- C10H12N2OS2 (P-1): r²SCAN+rVV10 ΔH$_{f}$ -0.06 eV/atom
- Cs$_{3}$TlCa$_{2}$Br$_{9}$ (P$\bar{3}$m1, trigonal): HSE06 calculated smallest direct gap 0.85 eV, calculated E$_{g}$^SOC 0.67 eV
- CsNH$_{2}$ (P1, triclinic): r²SCAN convex hull distance ΔE$_{hull}$ 10 meV/atom, energy of cohesion 2.93 eV/atom, D$_{calc}$ 3.28 g/cm³ [measured: CsNH2 (tetragonal, P4/nmm): density 3.7 g/cm³ (298 K)]
- Ga2AlAsTe3 (Cm): r²SCAN+rVV10 shortest Ga–As bond length 2.46 Å, shortest Al–As bond length 2.50 Å, shortest Ga–Te bond length 2.54 Å
- PbTaF$_{7}$ (P2$_{1}$/m, monoclinic): r²SCAN lead electric field gradient (V$_{zz}$) -4.05 ×10²¹ V/m², electric field gradient asymmetry η at the lead nucleus 0.47, tantalum electric field gradient (V$_{zz}$) -4.71 ×10²¹ V/m², electric field gradient asymmetry η at the tantalum nucleus 0.31, Ta quadrupolar coupling constant C$_{Q}$ (absolute value) 361 MHz, Ta NQR frequency ν$_{NQR}$ (highest line) 76.5 MHz
- Rb$_{2}$LiBiF$_{6}$ (Fm$\bar{3}$m, cubic): r²SCAN ΔH$_{f}$ -2.86 eV/atom
- YbCdTiSbO7 (Imma): r²SCAN mean Yb Bader volume 12.5 Å^3, mean Cd Bader volume 14.2 Å^3, mean Ti Bader volume 6.7 Å^3, mean Sb Bader volume 8.7 Å^3, mean O Bader volume 12.8 Å^3
- Tl2ZnSnBr6 (R-3): r²SCAN+rVV10 shifted to the HSE06 gap calculated absorption onset relative to the band gap 0.51 eV, optical absorption edge at 10 μm⁻¹ (direct transitions only) 2.94 eV, direct optical absorption coefficient α at λ = 589 nm 0.00 per μm, ideal solar conversion efficiency of a 0.5 micron thick PV cell without phonon-assisted absorption 5.0 %
- LiHSeO3 (P212121): HSE06 calculated band gap 5.92 eV
- C$_{16}$H$_{20}$Cl$_{2}$FeMnN$_{6}$O$_{2}$ (P$\bar{1}$, triclinic): r²SCAN+rVV10 manganese electric field gradient (V$_{zz}$) -2.11 ×10²¹ V/m², electric field gradient asymmetry η at the manganese nucleus 0.28, Mn quadrupolar coupling constant C$_{Q}$ (absolute value) 16.8 MHz, Mn NQR frequency ν$_{NQR}$ (highest line) 4.97 MHz, iron electric field gradient (V$_{zz}$) 12.5 ×10²¹ V/m², electric field gradient asymmetry η at the iron nucleus 0.05
- TlCaBrCl$_{2}$ (Cmcm, orthorhombic): HSE06 calculated band gap 4.73 eV
- Rh$_{3}$PdSn$_{2}$ (Cmmm, orthorhombic): r²SCAN density of states at the Fermi energy including spin-orbit interaction 0.58 per eV per atom
- RbUPuO$_{6}$ (C2/m, monoclinic): r²SCAN Pu magnetic moment 2.74 μB
- Ca3ZnN (Pm-3m): r²SCAN magnetic moment per atom 0.00 Bohr magnetons per atom
- K$_{2}$NaZnH$_{5}$ (I4/mcm, tetragonal): r²SCAN calculated smallest direct gap 3.60 eV
- LaNbGe (P4/nmm, tetragonal): r²SCAN 5d-projected local density of states at the Fermi level per eV per lanthanum atom 0.59, 4f-projected local density of states at the Fermi level per eV per lanthanum atom 0.049, 4d-projected local density of states at the Fermi level per eV per niobium atom 0.54, 4s-projected local density of states at the Fermi level per eV per germanium atom 0.005, 4p-projected local density of states at the Fermi level per eV per germanium atom 0.14
- RbPuSn$_{2}$F$_{8}$ (P2/m, monoclinic): r²SCAN+rVV10 ΔH$_{f}$ -3.08 eV/atom
- BaPtIn$_{2}$Ge (I4mm, tetragonal): r²SCAN In quadrupolar coupling constant C$_{Q}$ (absolute value) 249 MHz, In NQR frequency ν$_{NQR}$ (highest line) 41.4 MHz, germanium electric field gradient (V$_{zz}$) -3.19 ×10²¹ V/m², electric field gradient asymmetry η at the germanium nucleus 0.00, Ge quadrupolar coupling constant C$_{Q}$ (absolute value) 15.1 MHz, Ge NQR frequency ν$_{NQR}$ (highest line) 2.52 MHz
- LaSnGe (Cmcm): r²SCAN bulk modulus B 64 GPa
- TlCu$_{6}$O$_{8}$I (Fm$\bar{3}$m, cubic): r²SCAN Cu-projected spin moment magnitude from a calculation with spin-orbit coupling 0.43 μB, O-projected spin moment magnitude from a calculation with spin-orbit coupling 0.15 μB, net spin moment with SOC 3.93 μB per formula unit
- Rb2La2NpS6 (C2/m): r²SCAN+rVV10 ΔH$_{f}$ -2.08 eV/atom
- Ba2Pt6ZnSn (C2/m): r²SCAN ρλ along the worst axis 61.5 ×10⁻¹⁶ Ω m²
- KZrVO$_{5}$ (C2/c, monoclinic): r²SCAN potassium electric field gradient (V$_{zz}$) 2.86 ×10²¹ V/m², electric field gradient asymmetry η at the potassium nucleus 0.94, K quadrupolar coupling constant C$_{Q}$ (absolute value) 4.16 MHz, K NQR frequency ν$_{NQR}$ (highest line) 2.37 MHz, zirconium electric field gradient (V$_{zz}$) -22.6 ×10²¹ V/m², electric field gradient asymmetry η at the zirconium nucleus 0.33
- La$_{3}$Rh$_{2}$Ga$_{2}$ (Pbcm, orthorhombic): r²SCAN ΔH$_{f}$ -0.82 eV/atom
- Ag10Ge3S11 (P-1): HSE06 calculated band gap 1.83 eV
- Ca$_{2}$InTaO$_{6}$ (P2$_{1}$/c, monoclinic): r²SCAN average Ca Bader charge 1.61 e, average In Bader charge 1.98 e, average Ta Bader charge 3.00 e, average O Bader charge -1.37 e
- BaIn$_{4}$Sn$_{2}$ (P4$_{2}$/mnm, tetragonal): r²SCAN intraband plasma frequency 4.13 eV, √⟨v_F²⟩ 7.36 ×10⁵ m/s, ρ$_{0λ}$ product 23.0 ×10⁻¹⁶ Ω m², ħω_p,min 3.68 eV, highest plasma frequency ω$_{p}$ in any direction 4.91 eV, ρ × λ (best axis) 17.5 ×10⁻¹⁶ Ω m²
- Ca$_{3}$Ga$_{4}$O$_{9}$ (Cmm2, orthorhombic): r²SCAN + spin-orbit coupling energy separation of the spin-split valence bands 0.00 meV, spin-orbit-induced spin splitting in the conduction band 0.00 meV
- KCuVBr$_{5}$ (C2/c, monoclinic): r²SCAN+U+rVV10 calculated band gap 0.15 eV
- UFe2Si2 (I4/mmm): r²SCAN real part of the dielectric function at 633 nm 1.7, imaginary part of the relative permittivity at 633 nm 18
- BaSr(SO$_{3}$)$_{2}$ (C2/c, monoclinic): r²SCAN elastic modulus c$_{11}$ 75.3 GPa, elastic modulus c$_{12}$ 43.9 GPa, elastic modulus c$_{13}$ 27.3 GPa, elastic modulus c$_{22}$ 99.1 GPa, elastic modulus c$_{23}$ 28.1 GPa, elastic modulus c$_{33}$ 81.9 GPa
- Ca2MgCu3 (R-3m): r²SCAN shear modulus G 24.8 GPa, Young's modulus 64.6 GPa, Poisson coefficient 0.30, D$_{calc}$ 4.22 g/cm³, bulk modulus (K) 54.1 GPa, universal elastic anisotropy index 0.17